First-principles data

[GGA-PBEsol] hydroxylated monoclinic HfO2(-111), with 2.3 terminal OH and 2.3 bridging OH per nm², band of the bend of OH bonded to two Hf (the higher in wavenumber of 2 such; 2 modes per cell) at the reacting site before the step O-H* + MoO2Cl2 → O-MoO2Cl* + HCl, 1.3 nm² cell (remark: such values missed their lab check in r2SCAN+rVV10): ω_harm (intensity-weighted mean) = 1139 cm^-1
[RPBE at r²SCAN's lattice] diamond cubic silicon (space group Fd-3m, #227), C_Si–As_Si complex, charge -1, C3v symmetry, local vibrational mode: the only one, 2-fold degenerate: harmonic wavenumber for a supercell of 64 lattice sites with single-k-point sampling = 786 cm^-1
[r²SCAN+rVV10] hydroxylated α-cristobalite SiO2(101) (single silanols, 4.9 OH/nm²), band of the skeletal bend at C bonded to three C and Hf (mixed with the C-C stretch of CH3 bonded to C; 4 modes per cell) at the reacting site after the step O-H* + Hf(MeCp)2Me(OMe) → O-Hf(MeCp)2(OMe)* + CH4, 1.6 nm² cell (remark: such values missed their lab check in r2SCAN+rVV10; the product may have lower forms): ω_harm (intensity-weighted mean) = 635 cm^-1, harmonic freq. (deuterated, H → D) = 567 cm^-1
[PBEsol at r²SCAN's lattice] 4H-silicon carbide, C_i–Sc_Si complex, 4H polytype, charge -2, Cs symmetry, local vibrational mode: the highest of 3, mainly a stretch of C-C: harm. freq. = 1475 cm^-1
[rev-vdW-DF2] AlN(0001), with NH2 on three in four of the top Al atoms and NH3 on the rest, band of the Al-N stretch of NH2 bonded to Al (mixed with the motion of the slab's own bonds; wag of NH2 bonded to Al; the lower in wavenumber of 2 such; 11 modes per cell), 1.0 nm² cell (remark: the slab has an unscreened polarization field): ω_harm (intensity-weighted mean) = 637 cm^-1
[HSE06 at r²SCAN's lattice] beta-silicon nitride, C_Si–C_N complex, charge 0, Cs symmetry, local vibrational mode: the 2nd highest of 3, mainly a stretch of N-C, in a phonon gap (remark: its lab check passed, but had no case like this; may lie within the host's longitudinal optical band): harm. freq. = 798 cm^-1
[r²SCAN+rVV10] Si0.5Ge0.5(100)-(2×1), with one H on each dimer atom, gain peak (mostly the Ge-H stretch of GeH bonded to Ge and two Si) in the infrared difference spectrum (after less before, reacting groups only, field normal to the surface, 20 cm-1 line width) of the step Si-H* + MoO2Cl2 → Si-MoO2Cl* + HCl, 1.2 nm² cell (remark: one random arrangement of the alloy; the product may have lower forms): harm. freq. = 2094 cm^-1
[PBEsol at r²SCAN's lattice] hafnon (hafnium orthosilicate), P_Si center, charge +1, D2d symmetry, local vibrational mode: the only one (remark: its lab check passed, but had no case like this; may lie within the host's longitudinal optical band): harm. freq. = 1116 cm^-1
[RPBE at r²SCAN's lattice] sapphire (aluminum oxide), O_i–C_Al complex, charge -3, C1 symmetry, local vibrational mode: the highest of 3, shared by the defect's O and C (remark: its lab check passed, but had no case like this): harm. freq. = 1607 cm^-1
[rev-vdW-DF2] otherwise H-terminated Si0.25Ge0.75(001)-(2×1), band of the umbrella of SiH3 bonded to Si (2 modes per cell) at the reacting site after the step Si2H6(g) → SiH3* + SiH3* (at the two atoms of one dimer (bare Si and bare Si)), 2.5 nm² cell (remark: the product may have lower forms): ω_harm (intensity-weighted mean) = 827 cm^-1
[GGA-PBEsol] bare Cu(111), band of the N-C stretch of C bonded to two C and N (mixed with the skeletal bend at C bonded to two C and N; C-C stretch of CH bonded to two C; one mode per cell) at the reacting site after the step aniline → NHPh* + H* (aniline dissociates at a bond to H), 0.9 nm² cell (remark: such values missed their lab check in r2SCAN+rVV10; the product may have lower forms): harm. freq. = 1224 cm^-1
[ωB97X-D3(BJ)] gaseous SiH2Br, name: bromosilyl radical: mode 1 harmonic frequency (6 modes sorted low to high) = 444 cm^-1, mode 2 harmonic frequency (6 modes sorted low to high) = 631 cm^-1, mode 3 harmonic frequency (6 modes sorted low to high) = 716 cm^-1, mode 4 harmonic frequency (6 modes sorted low to high) = 926 cm^-1, mode 5 harmonic frequency (6 modes sorted low to high) = 2219 cm^-1, mode 6 harmonic frequency (6 modes sorted low to high) = 2251 cm^-1
[ωB97X-D3(BJ)] gaseous PClBr2⁻, doublet, anion of: dibromochlorophosphine: mode 1 harmonic frequency (6 modes sorted low to high) = 35 cm^-1, mode 2 harmonic frequency (6 modes sorted low to high) = 114 cm^-1, mode 3 harmonic frequency (6 modes sorted low to high) = 134 cm^-1, mode 4 harmonic frequency (6 modes sorted low to high) = 164 cm^-1, mode 5 harmonic frequency (6 modes sorted low to high) = 218 cm^-1, mode 6 harmonic frequency (6 modes sorted low to high) = 506 cm^-1
[r²SCAN] bixbyite In2O3 (space group Ia-3), Si on In's site next to interstitial H, charge +2, C1 symmetry, local vibrational mode: the 4th highest of 7, mainly a stretch of O-Si (remark: its lab check passed, but had no case like this): harm. freq. = 811 cm^-1, wavenumber ν̃ in the harmonic approximation (Si-30 replacing Si-28 on the defect's Si site) = 802 cm^-1, harmonic wavenumber after ¹⁶O → ¹⁸O isotopic substitution of one oxygen atom 1.67 Å from the defect's silicon = 786 cm^-1
[PBEsol at r²SCAN's lattice] cubic yttria (space group Ia-3, #206), N_O center, charge -1, C1 symmetry, local vibrational mode: the only one (remark: its lab check passed, but had no case like this): harm. freq. = 635 cm^-1
[r²SCAN+rVV10] H-terminated diamond(111) (one H per surface C atom), band of the C-H stretch of CH bonded to three C (3 modes per cell) at the reacting site after the step C-H* + SiMe3(NMe2) → C-SiMe3* + HNMe2, 0.9 nm² cell (remark: the product may have lower forms): ω_harm (intensity-weighted mean) = 3131 cm^-1, anharmonic wavenumber estimated from a Morse potential = 3012 cm^-1, harmonic freq. (deuterated, H → D) = 2297 cm^-1
[r²SCAN+rVV10] H-passivated Ge(100)-2×1 surface made up of H–Ge–Ge–H dimers, band of the symmetric Si-C stretch of CH3 bonded to Si (one mode per cell) at the reacting site after the step Ge-H* + SiMe3(NMe2) → Ge-SiMe3* + HNMe2, 1.3 nm² cell (remark: the product may have lower forms): harm. freq. = 623 cm^-1, harmonic freq. (deuterated, H → D) = 557 cm^-1
[ωB97X-D3(BJ)] gaseous OsO2Cl, name: chlorodioxoosmium: mode 1 harmonic frequency (6 modes sorted low to high) = 165 cm^-1, mode 2 harmonic frequency (6 modes sorted low to high) = 171 cm^-1, mode 3 harmonic frequency (6 modes sorted low to high) = 299 cm^-1, mode 4 harmonic frequency (6 modes sorted low to high) = 450 cm^-1, mode 5 harmonic frequency (6 modes sorted low to high) = 1012 cm^-1, mode 6 harmonic frequency (6 modes sorted low to high) = 1108 cm^-1
[GGA-PBEsol] hydroxylated rutile SnO2(110), with 4.7 terminal OH and 4.7 bridging OH per nm², band of the bend of OH bonded to two Sn (the higher in wavenumber of 2 such; 6 modes per cell), 1.3 nm² cell (remark: such values missed their lab check in r2SCAN+rVV10): ω_harm (intensity-weighted mean) = 1252 cm^-1